Computed values

Q: What does optB88-vdW//rev-vdW-DF2 give for the elementary step Ti(N(CH₃)₂)2Cl₂* + AlCl₂* → Ti(N(CH₃)₂)2Cl* + AlCl₃* over the Al-terminated (110) surface of Al₃Ti (remark: the same calculation in rev-vdW-DF2 missed its lab check)?
A: The activation energy E<sub>a</sub> (reference: reactants adsorbed separately) is 0.44 eV.

Task: estimate the r²SCAN+rVV10 result for the reaction O-H* + Hf(MeCp)2Me2 → O-Hf(MeCp)Me2* + MeCpH (Hf(MeCp)2Me2 = dimethylbis(methylcyclopentadienyl)hafnium) at a full inhibitor layer of butanethiol (bound by BuSH + OH* → C4H9S* + H2O; 3.3 per nm²), less one molecule per cell, on a-HfO<sub>2</sub> with an OH site density of 6.7 sites/nm² (1.19 nm² supercell) (remark: an unconfirmed saddle; one patch of a glass that a learned potential made).
Answer: Bader charge of the reacting O atom at the transition state -1.28 e, Bader charge of the reacting H atom at the transition state 0.41 e, Bader charge of the reacting Hf atom at the transition state 2.32 e and Bader charge of the reacting C atom at the transition state -0.19 e

Q: What does r²SCAN+rVV10 give for the reaction H* + H* → H2(g) (recombinative desorption) at neighbouring atoms of two dimers in one row (Si-H and Si-H) on otherwise clean silicon(001)-2×1, strained by +3.0% in-plane (2.51 nm² surface cell) (remark: a bare dimer is flat rather than buckled in some state; on this stretched face a flat dimer may be lower)?
A: The R(H-H) in the transition-state geometry, new bond is 0.84 Å, the TS bond length of the shorter of the two Si–H bonds that are cleaved is 2.13 Å, the TS bond length of the longer of the two Si–H bonds that are cleaved is 2.14 Å and the minimum possible magnitude of the imaginary frequency at the saddle point is 260 cm-1.

Q: What does transition-state theory on r²SCAN+rVV10 give for the reaction MoO2Cl2 → MoOCl2* + O* at a full inhibitor layer of pyrrole (bound by pyrrole → C4H4N* + ½ H2; 4.6 per nm²) on bare (110) face of molybdenum (1.54 nm² periodic slab, gas held at 10 Pa) (remark: not checked against measurements; from a constrained structure, not a true saddle; includes a rearrangement of the surface; the inhibitors move aside, over an unknown barrier; the top may be a constrained point on the way into the layer; with estimated vibrations)?
A: The log10(k_−1/s⁻¹) for the reverse step at 400 °C is 2.8.

Task: estimate the harmonic transition-state theory on r²SCAN+rVV10//rev-vdW-DF2 result for the reaction cyclo[CCHCH2CH(O)CHCH]* → cyclo[CCHCHCH(O)CHCH]* + H* on Ru(10-15) (remark: the same calculation in rev-vdW-DF2 missed its lab check on barriers).
Answer: lg(k<sub>fwd</sub>/s⁻¹) at 200 °C 8.2, lg(k<sub>fwd</sub>/s⁻¹) at 300 °C 9.1, lg(k<sub>fwd</sub>/s⁻¹) at 400 °C 9.7 and common logarithm of the rate constant of the back reaction in s⁻¹ per site, at 300 °C and unit coverages 2.9

Q: What does HSE06 give for Zn on Hf's site in HfSiO4 (space group I41/amd) (remark: this charge state isn't settled)?
A: The nearest-neighbour Zn–O distance, charge state -2 is 2.12 Å and the magnitude of the Zn displacement from its lattice site for defect charge -2 is 0.00 Å.

Task: estimate the LAK on r²SCAN geometries result for an In atom (neighbours O at 2.07, 2.09, 2.09 and 2.10 Å; nearest metal Ga at 3.17 Å; 2.27 Å from the defect) at an O vacancy (charge +1; the missing O was bonded to 2 In and 1 Ga; nearest metals Ga at 2.0 Å, In at 2.3 Å, In at 2.6 Å, Zn at 2.8 Å and In at 3.1 Å) in amorphous InGaZnO4 (cooled at 270 K/ps) (remark: a learned potential made the glass; this form is never the stable one in HSE06).
Answer: atomic s spin population ρ<sub>s</sub> in the PAW sphere 0.032 electrons, p-orbital spin population in the atom's PAW sphere 0.037 electrons and d contribution to the atomic spin moment inside the PAW sphere 0.008 electrons

Task: estimate the DD-PBE0 on HSE06 geometries result for Mg on In's site next to a vacancy of In in bixbyite In2O3 (space group Ia-3) (charge 0, spin 1, on the In site with 6 O at a mean 2.18 Å and the In site with 6 O at a mean 2.19 Å, about C1 symmetry, nucleus: In with 5 O at 2.09 to 2.16 Å, 2.97 Å from the atom with the most spin) (remark: the isotropic part lacks core polarization).
Answer: A<sub>iso</sub>(¹¹⁵In) -8.95 MHz and axial hyperfine parameter b for indium-115 (with A∥ = a + 2b) 0.73 MHz